MgIn2Se2S2 in C2 by DD-r2SCANH → theoretical minimum direct band gap 2.742 eV
PdNi3 in I4/mmm by DFT (PBEsol) (remark: without LO-TO splitting) → top zone-centre optical mode 277 1/cm
ReCl6 in P-31m by TASK → magnetization M 0.14 μB/atom
TaVCo2 in P2_1/m, pressurized to 12 GPa by DFT-LDA → electronic density of states near the Fermi level (within about 0.2 eV) 0.868 states/eV per atom
Ti5PbSi2 in I4/mcm by AM05 → electronic density of states near the Fermi level (within about 0.4 eV) 1.165 states/eV per atom
AgSn2Bi in P2_1/m by DFT (PBEsol) → lattice parameter along the a axis 4.191 Å, b-axis lattice constant 8.621 Å, lattice parameter c 5.851 Å, mass per unit volume 9.213 g/cc, average distance from each atom to its closest neighbor 2.962 Å, conventional unit cell angle β 109.1 °
Ba2GaAgO4 in P4/mmm, in the Ba2ScAgO4 lattice by HSE06 hybrid DFT → average distance from each atom to its closest neighbor 2.233 Å, ⟨dNN⟩ (Ga site, 6-fold coordination) 2.091 Å
C2H6Cd in P2_1/c, pressurized to 4 GPa by HSE06+D3(BJ) → theoretical minimum direct band gap 5.052 eV
HfTiAu8Zn6 in Cmmm, +1.2% [100] uniaxial strain by DFT (PBEsol) → electronic density of states near the Fermi level (within about 0.4 eV) 0.443 states/eV per atom, strain energy 0.444 meV per atom, uniaxial normal stress (compression negative) 0.674 GPa
BaCaV2O7 in C2 by optB88-vdW → theoretical energy band gap 3.44 eV
Pb2CdBi2 in I4/mmm by PET-OMAD-S (machine-learned potential) → formation energy per atom 0.20 eV/atom
Sc6O in P-31m by TASK → electronic density of states near the Fermi level (within about 0.2 eV) 1.310 states/eV per atom